Computed values

| compound | symmetry | method | mean energy of the F centre's absorption band by TDDFT [eV] | photon energy of the lowest part of the F centre's band by TDDFT [eV] | splitting of the F centre's band by TDDFT [eV] |
|---|---|---|---|---|---|
| B3 beryllium monosulfide | - | TDDFT on the F centre (PBE0, in an embedded cluster) | 3.05 | 3.05 | 0.00 |
| Cs2MgCl4 | I4/mmm | TDDFT on the F centre (PBE0, in an embedded cluster) | 2.52 | 2.23 | 0.44 |
| rock-salt magnesium monoxide | - | TDDFT on the F centre (PBE0, in an embedded cluster) | 5.39 | 5.39 | 0.00 |
| KNaCl2 | R-3m | TDDFT on the F centre (PBE0, in an embedded cluster) | 2.68 | 2.68 | 0.00 |